Computed values

| Crystal | Symmetry | Case | Functional | Result |
|---|---|---|---|---|
| BaAl₂SnO₆ | R-3, rhombohedral | - | r²SCAN | hole effective mass mh* harmonically averaged over directions 1.748 m₀; highest phonon frequency at q = 0 for the cell used in the calculation 638.6 1/cm |
| rock-salt ZrO | Fm-3m | - | LDA | electronic density of states near the Fermi level (within about 0.2 eV) 0.472 states/eV per atom; average electron speed at the Fermi level 7.680 10⁵ m/s |
| KBiSSe | R3m, rhombohedral | - | SCAN+rVV10 | formation energy -0.9 eV per atom |
| TiCoSi | P-62m, hexagonal | +1.2% axial strain in the [11-20] direction | r²SCAN | lowest zone-center optical phonon frequency (negative if imaginary) 101.1 1/cm |